Computed values

CuNbO3 (C2/m); DFT-r2SCAN; mass per unit volume 4.93 g/cm³; energy relative to competing phases 32 meV/atom; cohesive energy 5.91 eV/atom
Ni20As17Te8 (P-3m1); DFT-r2SCAN; formation enthalpy -0.23 eV/atom
CuHf10C8S4 (P2/m), (001) surface, slab: large; the study of adsorption in BEEF-vdW (on RPBE's structures); BEEF-vdW ensemble spread of the F* binding energy 0.23 eV
Ta2CaO4 (Pbcm); DFT-HSE06; calculated electronic band gap 2.13 eV
Ta7Y3O22 (P-31c); DFT-HSE06; net magnetic moment μ 0.00 μB/atom
Ni3W2Si (R-3m); DFT-r2SCAN; calculated electronic band gap 0.00 eV
Ca2SnTe3 (Immm); DFT-HSE06; calculated electronic band gap 1.56 eV
AuIrTa (Pnma), (210) surface; DFT-r2SCAN; vacuum work function 4.87 eV
Sn5MgCa4F30 (P-1); rev-vdW-DF2; volume 15.4 Å^3/atom
Sc12CsSe15 (P-62m); DFT-r2SCAN; net magnetic moment μ 0.00 μB/atom
Al3PdNi (P3m1); DFT-r2SCAN; net magnetic moment μ 0.00 μB/atom
Mo2N3 (Cm); DFT-r2SCAN; net magnetic moment μ 0.00 μB/atom
Al4Cu3SbSe6 (R3); DFT-r2SCAN; net magnetic moment μ 0.00 μB/atom
CdRe4Mo8Sb2 (I4/mmm); DFT-r2SCAN; mass per unit volume 11.56 g/cm³; energy relative to competing phases 112 meV/atom; cohesive energy 5.34 eV/atom; Fermi-level density of states 0.60 per eV per atom
ordered AcTe0.5Se0.5 (P4/mmm); r²SCAN+rVV10; mass per unit volume 8.87 g/cm³; energy relative to competing phases 186 meV/atom; cohesive energy 5.00 eV/atom; Fermi-level density of states 0.39 per eV per atom
BiAs3O6 (P21); DFT-HSE06; formation enthalpy -1.18 eV/atom